Computed values

* BiO$_6$TaTi (Pna2$_1$): HSEsol magnetic moment 0.00 μB per atom
* AlGe (Pmma): r²SCAN magnetic moment 0.00 μB per atom